Calculated properties

Compound  Case  Method  Remark  Result
bare m-HfO2(001) surface  etch step HF(g) → F (on 2 Hf) + H (on 1 O) (HF splitting its H-F bond, starting over Hf and O), surface area of 1.06 nm² per cell  RPBE//r2SCAN+rVV10  not checked against measurements; other bonds change too; the surface is metastable, as it has a lower form  reaction energy of the same dissociation from separated reactants to the lowest-energy product found (bonding may differ from the equation) -2.38 eV
hydroxylated anatase TiO2(001), with 4.7 terminal OH per nm²  etch step HF(g) → F (on 1 Ti) + H (on 1 O) (HF splitting its H-F bond, starting over Ti and O), 1.28 nm² cell  ωB97M-V//r2SCAN+rVV10  not checked against measurements; other bonds change too  reaction energy of the same dissociation from separated reactants to the lowest-energy product found (bonding may differ from the equation) -0.81 eV
pristine monoclinic ZrO2(001)  etch step HBr(g) → Br (on 2 Zr) + H (on 1 O) (HBr splitting its H-Br bond, starting over Zr and O), simulation cell of 1.07 nm²  HSE06-D3(BJ)//r2SCAN+rVV10  not checked against measurements; other bonds change too; the surface is metastable, as it has a lower form  energy of the same dissociation (from the separated reactants to its lowest product found, which may be bonded otherwise than in the equation) -2.99 eV
Al2O3 (amorphous, F coverage 7.2 nm⁻²)  etch step *AlF2 + HCl(g) → *AlF2-Cl + H (on 1 O) (HCl splitting its H-Cl bond), site with one Al initially bonded to two F (1.65, 1.72 Å) and two O (1.79, 1.82 Å), cell area 1.11 nm²  HSE06-D3(BJ)//r2SCAN+rVV10  not checked against measurements; one patch of a glass that a learned potential made; one site of one small amorphous model; other bonds change too; the surface is metastable, as it has a lower form  energy of the same dissociation (from the separated reactants to its lowest product found, which may be bonded otherwise than in the equation) -1.59 eV
GaAs(110), with one OH on each top Ga and one H on each top As  etch step *AsH + HF(g) → F (on 1 Ga) + *AsH-H (HF splitting its H-F bond), surface area of 1.35 nm² per cell  ωB97M-V//r2SCAN+rVV10  not checked against measurements; an adsorbed atom ends beneath the surface; other bonds change too; the surface is metastable, as it has a lower form  reaction energy of the same dissociation from separated reactants to the lowest-energy product found (bonding may differ from the equation) -0.14 eV
amorphous InGaZnO4 surface with 6.9 OH nm⁻²  etch step HF(g) → F (on 1 In) + H (on 1 O) (HF splitting its H-F bond, starting over Zn and O), surface area of 1.16 nm² per cell  HSE06-D3(BJ)//r2SCAN+rVV10  not checked against measurements; one patch of a glass that a learned potential made; other bonds change too; the surface is metastable, as it has a lower form  reaction energy of the same dissociation from separated reactants to the lowest-energy product found (bonding may differ from the equation) -0.97 eV
adsorbate-free NiO(100)  etch step HF(g) → HF (on 1 Ni) (HF splitting its H-F bond, starting over Ni and O), surface area of 1.38 nm² per cell  ωB97M-V//r2SCAN+rVV10  not checked against measurements; no Hubbard U  reaction energy of the same dissociation from separated reactants to the lowest-energy product found (bonding may differ from the equation) -0.64 eV
GaN(0001), with three Cl for every four top Ga atoms  etch step *GaCl2 + HF(g) → *GaCl2-F + H (on 1 N) (HF splitting its H-F bond), 1.05 nm² cell  HSE06-D3(BJ)//r2SCAN+rVV10  not checked against measurements; other bonds change too; the polar slab has an unscreened field  reaction energy of the same dissociation from separated reactants to the lowest-energy product found (bonding may differ from the equation) 0.57 eV
adsorbate-free In0.5Ga0.5As(110)  etch step *InCl2 + Cl2(g) → *InCl2-Cl + Cl (on 1 As and 1 In) (Cl2 splitting its Cl-Cl bond; once the site has reacted with 2 Cl2), surface area of 1.46 nm² per cell  rev-vdW-DF2//r2SCAN+rVV10  not checked against measurements; the alloy is an ordered stand-in  reaction energy of the same dissociation from separated reactants to the lowest-energy product found (bonding may differ from the equation) -2.51 eV